DFT results

r2SCAN predicts that a neutral germanium monovacancy in copper germanium sulfide [Imm2] (Ge-rich) (remark: ends as Cu on Ge's site beside a vacancy of Cu) has a change of net moment of 0.0 μB. r2SCAN predicts that a neutral ruthenium monovacancy in yttrium ruthenate pyrochlore (Ru-rich) (remark: ends as Y on Ru's site beside a vacancy of Y) has a change of net moment of 2 μB. r2SCAN predicts that a neutral germanium monovacancy in stannite copper zinc germanium sulfide [I4̄2m] (Ge-rich) (remark: ends as Cu on Ge's site beside a vacancy of Cu) has a change of net moment of 0.0 μB. r2SCAN gives a neutral Au vacancy in CuAu3 [Pm-3m] (Au-rich) (remark: ends as Cu on Au's site, 4.9 Å from a vacancy of Cu) a change of net moment of 0.0 μB. r2SCAN gives a neutral cobalt monovacancy in monoclinic Co₂NiSe₄ [C2/m] (Co-rich) (remark: ends as Ni on Co's site, 4.4 Å from a vacancy of Ni) a change of net moment of 1.6 μB. r2SCAN predicts that a neutral titanium monovacancy in TiSc₅N₆ [C2/m] (Ti-rich) (remark: ends as Sc on Ti's site beside a vacancy of Sc) has a change of net moment of 0.0 μB. r2SCAN+rVV10 predicts that a neutral Al vacancy in CuAu-ordered InAlAs2 [P-4m2] (Al-rich) (remark: ends as As on Al's site beside a vacancy of As) has a change of net moment of 1 μB. r2SCAN+rVV10 predicts that a neutral indium monovacancy in AlInMgSe₄ [I4̄] (In-rich) (remark: ends as Al on In's site beside a vacancy of Al) has a change of net moment of 1 μB. r2SCAN gives a neutral niobium monovacancy in NbHf₃O [Pm3̄m] (Nb-rich) (remark: ends as Hf on Nb's site beside a vacancy of Hf) a change of net moment of 0.0 μB. r2SCAN predicts that a neutral vanadium monovacancy in maricite-type VMgAgO₄ (V-rich) (remark: ends as another defect, in which one Ag atom has left its own site and ends 0.9 Å from the empty one) has a change of net moment of 1 μB. r2SCAN predicts that a neutral platinum monovacancy in PtCaSi₃ [I4mm] (Pt-rich) (remark: ends as Si on Pt's site beside a vacancy of Si) has a change of net moment of 0.0 μB. r2SCAN predicts that a neutral indium monovacancy in In₂Pt₉Ta [P4/mmm] (In-rich) (remark: ends as Ta on In's site beside a vacancy of Ta) has a change of net moment of 0.0 μB. r2SCAN gives a neutral vanadium monovacancy in VTi₇N₈ [Fm3̄m] (V-rich) (remark: ends as Ti on V's site, 4.2 Å from a vacancy of Ti) a change of net moment of -0.7 μB. r2SCAN predicts that a neutral scandium monovacancy in Cu₄ScY₃ [P4/mmm] (Sc-rich) (remark: ends as Y on Sc's site beside a vacancy of Y) has a change of net moment of 0.0 μB. r2SCAN predicts that a neutral manganese monovacancy in ScMn₃Mg₂S₈ [C2/m] (site 2a at 0 0 0, Mn-rich) (remark: ends as Mg on Mn's site beside a vacancy of Mg) has a change of net moment of 2.7 μB. r2SCAN gives a neutral indium monovacancy in In₂Zn₅Ba₃O₁₁ [F4̄3m] (In-rich) (remark: ends as Zn on In's site beside a vacancy of Zn) a change of net moment of 3 μB. r2SCAN gives a neutral calcium monovacancy in ordered Sr₀.₅Ca₀.₅O [R3̄m] (Ca-rich) (remark: ends as Sr on Ca's site beside a vacancy of Sr) a change of net moment of 1.9 μB. r2SCAN gives a neutral silver monovacancy in AgPd₅P [P4/mmm] (Ag-rich) (remark: ends as Pd on Ag's site beside a vacancy of Pd) a change of net moment of 0.0 μB. r2SCAN+rVV10 gives a neutral aluminum monovacancy in Al₂Cu₂Te₃Se [C2] (Al-rich) (remark: ends as Cu on Al's site beside a vacancy of Cu) a change of net moment of 1.2 μB. r2SCAN predicts that a neutral Zn vacancy in antiperovskite Mn3ZnN [Pm-3m] (Zn-rich) (remark: ends as Mn on Zn's site, 4.8 Å from a vacancy of Mn) has a change of net moment of 0.2 μB. r2SCAN predicts that a neutral chromium monovacancy in Cr₄NiCuSe₈ [F4̄3m] (Cr-rich) (remark: ends as Ni on Cr's site, 4.3 Å from a vacancy of Ni) has a change of net moment of -1.5 μB. r2SCAN predicts that a neutral iridium monovacancy in IrMnZrHf [F4̄3m] (Ir-rich) (remark: ends as Mn on Ir's site beside a vacancy of Mn) has a change of net moment of 0.0 μB. r2SCAN predicts that a neutral palladium monovacancy in Ga₂Pd₂YLa [P3̄m1] (Pd-rich) (remark: ends as Ga on Pd's site beside a vacancy of Ga) has a change of net moment of 0.0 μB. r2SCAN predicts that a neutral titanium monovacancy in Ni₂TiMg₃ [Fd3̄m] (Ti-rich) (remark: ends as Ni on Ti's site, 4.1 Å from a vacancy of Ni) has a change of net moment of 0.0 μB.